Computed values

[r²SCAN+rVV10] HgBa2O3 in #166 (remark: without LO-TO splitting): highest Γ-point phonon frequency = 660 cm⁻¹
[r²SCAN+rVV10] Cs2KYCl6 in Fm-3m: formation enthalpy = -2.54 eV atom⁻¹
[PBEsol] AlNaSi3 in #107: volumetric mass density = 2.34 g/cm³, DOS at EF = 0.27 per eV per atom
[r²SCAN+U] Mn2Ga2O7 in Fd-3m: volumetric mass density = 5.77 g/cm³, energy relative to the most stable decomposition products = 197 meV/atom
[r²SCAN] TeCl in #12: ε∞ = 7.99
[r²SCAN+rVV10] CuYBaTe3 in #63: formation enthalpy = -1.48 eV atom⁻¹
[r²SCAN] LuY2BeB5 in Amm2: volumetric mass density = 6.15 g/cm³, energy relative to the most stable decomposition products = 65 meV/atom, E_coh per atom = 5.79 eV atom⁻¹, DOS at EF = 0.37 per eV per atom
[r²SCAN] Ba2PCl in #166: pressure derivative of the average refractive index (dn/dP) = 33.06 10⁻³ per GPa, highest photoelastic stress coefficient = 16.52 per TPa, max. AOFM for longitudinal acoustic waves = 70.06 10⁻¹⁵ s³/kg, largest Brillouin scattering figure of merit n⁷p²/ρv = 1138.8 10⁻⁹ m² s/kg
[HSE06] Pd2KS3 in #166: computed lowest direct bandgap = 1.79 eV
[PBEsol] Pd3Ca in #221: magnetization M = 0.00 μB/atom
[r²SCAN+rVV10] InSrGe in #62: magnetization M = 0.00 μB/atom
[r²SCAN] AlK2F5 in #123: formation enthalpy = -3.52 eV atom⁻¹
[r²SCAN+rVV10] BiLuLaO2 in #123: formation enthalpy = -2.90 eV atom⁻¹
[r²SCAN+rVV10] KLiTe in P63/mmc: computed band gap Eg = 3.00 eV
[r²SCAN+rVV10] BiAgLi2Se3 in #9: pressure derivative of the average refractive index (dn/dP) = 58.83 10⁻³ per GPa, highest photoelastic stress coefficient = 68.58 per TPa, max. AOFM for longitudinal acoustic waves = 437.1 10⁻¹⁵ s³/kg, largest Brillouin scattering figure of merit n⁷p²/ρv = 2501.4 10⁻⁹ m² s/kg
[PBEsol, at 300 K with vibrations] inverse perovskite PbNd3N: V(300 K) from PBEsol including phonons = 24.79 Å³/atom
[r²SCAN] NiYAsO in #129: formation enthalpy = -2.02 eV atom⁻¹
[r²SCAN+D4, from the optical spectrum] Y2GeTe7 in #35: Drude plasma energy ħω_p = 5.16 eV
[HSE06] ThP2S6 in #84: computed band gap Eg = 3.50 eV
[r²SCAN] BiK in #51, wavelength: 1550, thickness: 10: reflectance difference between polarizations at 1550 nm = 51 points
[PBEsol] Ag5Mg in #164: room-temperature resistivity = 2.7 μΩ cm
[PBEsol] FeNbB in #189: formation enthalpy = -0.62 eV atom⁻¹
[HSE06] PbAs2O6 in #162: computed band gap Eg = 3.86 eV
[r²SCAN] BaRhBi3 in I4mm: computed band gap Eg = 0.00 eV